DFT results

| Crystal | System | Method | Remark | Result |
|---|---|---|---|---|
| O-site N near the a-Al₂O₃/a-InGaZn₄O₇ interface | z = 2.3 Å into a-Al₂O₃ (z = 0 at interface 1), bonding neighbors: 4 Al | TASK | one site in one model; the same calculation in HSE06 missed its lab check | transition level above valence band of amorphous InGaZn4O7 (0/-1) 1.46 eV |
| near-interface O vacancy with 2 N substituted for 2 O beside it, for amorphous HfO₂ on amorphous InGaZn₄O₇ | a-InGaZn₄O₇ side of interface 1, d = 0.6 Å | HSE06 | one site in one model; one charge is only metastable; the glass itself may hold the carrier; the defect moves or rebonds away from this site; a nearby site is lower; a lower state of another sort isn't counted; includes a wider rearrangement of the stack; an unsure charge correction; this method missed its lab check | transition level above valence band of amorphous InGaZn4O7 (+6/+5) 3.46 eV |